Calculated properties

1. bare TiN(100), reaction [C5H9O2]* + MoO2Cl2 → Cl* + [C5H9O2]MoO2Cl* at a full inhibitor layer of pivalic acid (bound by tBuCOOH → C5H9O2* + ½ H2; 3.9 per nm²), less one molecule per cell,, 1.78 nm² cell: r2SCAN+rVV10 (remark: not checked against measurements; other bonds change too) final-state energy with products adsorbed, relative to reactants at infinite separation 0.50 eV
2. Li2Pd in P6/mmm, r2SCAN structure: r2SCAN+SOC (remark: the lattice has imaginary phonons at 295 K in one or more functionals) (ρ₀λ)_a, constant mean free path 20.4 ×10⁻¹⁶ Ω m², ρ₀λ product along c (constant mean free path approximation) 7.31 ×10⁻¹⁶ Ω m², ρ·λ (constant-MFP model, with ρ taken as 3/Tr σ) 12.8 ×10⁻¹⁶ Ω m²
3. Al in place of Zr paired with a vacancy of O at the 180° domain wall on (100) in polar orthorhombic (Pca21) ZrO2, with the tetragonal pattern reversed and the polar layers in register, charge +1, defect at (0, 0, 0) and (0.25, -0.25, -0.25) of the non-polar parent's cell, 3-fold O site, one defect per 51 Å² of wall: PBEsol on r2SCAN+rVV10 geometries (remark: not checked against measurements; the defect partly reverses its neighbours; the defect changes its form as the wall passes; uncorrected for its images' field, which can attract the wall) unsigned energy difference of the defect between the two domains 0.361 eV
4. carborundum (SiC) in F4̄3m, No. 216, coherent twin interface on the (111) plane, rotation twin, repeat distance 35 Å along the normal: HSE06 on r2SCAN geometries (remark: not checked against measurements; a shift away from the gap comes only from the repetition; not converged with the faults' spacing) computed decrease in band gap -0.050 eV, VBM shift relative to the perfect crystal 0.019 eV, conduction band offset relative to the perfect crystal (positive upward) 0.069 eV
5. H at an asymmetric GB (misorientation angle 70°, planes (10 6̄ 4̄ 1)/(8 6̄ 2̄ 9̄)) in Ru (hcp), lowest arrangement found, 1.99 solute atoms per nm²: r2SCAN meta-GGA minimum H-Ru distance 1.82 Å, average Bader charge of the H solute atoms -0.23 e, avg. Voronoi volume (H solutes) 10.4 Å^3
6. β-Si₃N₄(0001) with 6.0 × 10¹⁴ cm⁻² OH and 6.0 × 10¹⁴ cm⁻² NH, reaction N-H* + Hf(NMe2)4 → N-Hf(NMe2)3* + HNMe2 (Hf(NMe2)4 = tetrakis(dimethylamido)hafnium), simulation cell cross-section 1.50 nm²: r2SCAN+rVV10 (remark: this method missed its lab check on barriers; from a constrained structure, not a true saddle; the slab has a lower form) activation energy from the adsorbed state 0.69 eV, energy of the transition state with respect to the separated reactants -0.35 eV
7. free pair of neutral iron and tellurium atoms, lowest electronic state found, relative to the separated-atom limit: scalar-relativistic ωB97M-V (remark: not checked against measurements) interaction energy ΔE_int at 2.2 Å -1.827 eV
8. Si₂Cl₆/W(110), clean surface, 0.88 intact molecules per nm²: r2SCAN+rVV10 (remark: at best metastable, as a reacted form is lower in r2SCAN+rVV10) minimum Cl-W distance between adsorbate Cl and surface W 2.78 Å, largest change in Si-Cl bond length on adsorption 0.034 Å, largest-magnitude change in Si-Si bond length on adsorption (signed) 0.005 Å
9. the gas-phase dissociative ionization e⁻ + MeOCH2CH2OMe → CH3OCHCH2OCH3 + H⁺ + 2 e⁻, parent molecule: 1,2-dimethoxyethane: CCSD(T)//ωB97X-D3(BJ) thermochemical threshold at 0 K 17.62 eV
10. interstitially incorporated Bi in amorphous TaN, largest interstitial voids as initial sites, relaxed, arithmetic mean over sites: PBEsol on r2SCAN geometries (remark: not checked against measurements; a learned potential made the glass) formation energy in the Bi-rich limit (bulk Bi reference) 2.00 eV
11. Ge(111):H (1 H per top Ge), etch step (*Ge)3GeH + H2O(g) + NH3(g) → (*Ge)3Ge(OH) + H2(g) + NH3(g) (H2O replacing H, with NH3 as the proton's relay), supercell cross-section 1.25 nm²: transition-state theory on rev-vdW-DF2//r2SCAN+rVV10 (remark: r2SCAN+rVV10 missed its lab check on barriers) common logarithm of the rate coefficient in s⁻¹ for crossing the barrier from the adsorbed state at 25 °C -8.5, common logarithm of the rate coefficient in s⁻¹ for crossing the barrier from the adsorbed state at 250 °C -0.5, common logarithm of the rate coefficient in s⁻¹ for crossing the barrier from the adsorbed state at 600 °C 3.8
12. CH₃Cl/Mo₃Si(110) (Si-terminated): optB88-vdW//rev-vdW-DF2 (remark: the same calculation in rev-vdW-DF2 missed its lab check) energy of adsorption (negative = exothermic) -0.55 eV, energy of formation from CH₄(g), HCl(g) and H₂(g) 0.28 eV
13. free pair of neutral rubidium and bismuth atoms, lowest electronic state found, relative to the separated-atom limit: scalar-relativistic r2SCAN (remark: not checked against measurements) interaction energy ΔE_int at 0.8 Å 721.9 eV, interaction energy ΔE_int at 0.9 Å 450.4 eV, interaction energy ΔE_int at 1 Å 289.5 eV
14. the aqueous cleavage of the Si-H bond of Si(OH)2F-H by water, 3 further explicit waters, in pure water, associative path: ωB97M-V/C-PCM//B3LYP-D4 (remark: this method missed its lab check; the change with temperature is unreliable) log10 k (Eyring, per bond, k in s⁻¹, 80 °C, pure water) -1.7, log10 k (Eyring, per bond, k in s⁻¹, 160 °C, pure water) -0.6
15. a parallel bilayer of PtS2 on GaS in AbbA BcA stacking, sites lettered from the bottom, anions in capitals, strained to a common lattice: HSE06 on r2SCAN+rVV10 geometries (remark: not checked against measurements) valence band edge vs. the vacuum level above the top surface (at 0.23 of the way along Γ→K) -6.619 eV, contribution of layer 1 from the bottom to the valence band maximum 54 %, contribution of layer 2 from the bottom to the valence band maximum 46 %, vacuum-aligned CBM (top-side vacuum, 0.46 of the way from Γ to M) -4.380 eV, layer-resolved CBM weight (layer 1, numbered bottom to top) 3 %, layer-resolved CBM weight (layer 2, numbered bottom to top) 97 %
16. Mn segregated at the Σ9 (114)[11̄0] symmetric tilt grain boundary in bcc Mo, solute concentration at the boundary of 1 atom/0.84 nm²: RPBE (remark: only its sign in r2SCAN was checked against measurements) solute-induced change in the work of separation per solute atom in the Rice-Wang model, lowest-energy site on either fracture surface (negative = embrittling) -0.02 eV